Calculated properties

When bcc Mo(111) grown on orthorhombic Sr3P4(010) is calculated with r²SCAN+rVV10, the shortest nearest-neighbor distance across the interface is 2.37 Å and the interface dipole potential is 1.34 eV.
When an α-BaCu2S2(100)/cubic BaZrO3(100) heterostructure is calculated with r²SCAN+rVV10 with HSE06 band edges, the valence band offset of BaCu2S2 with respect to BaZrO3 is 1.68 eV and the conduction band offset of BaCu2S2 with respect to BaZrO3 is -0.962 eV.
When a monoclinic TiS3(101)/α-CdP2(100) heterostructure is calculated with r²SCAN+rVV10 with HSE06 band edges, the valence band offset of TiS3 with respect to CdP2 is -0.486 eV and the conduction band offset of TiS3 with respect to CdP2 is -1.52 eV.
We ran r²SCAN+rVV10 on cubic ThN(100) grown on cubic ZnS(100), lattice match 2 and found that its shortest nearest-neighbor distance across the interface is 2.08 Å and its interface dipole potential is -1.05 eV.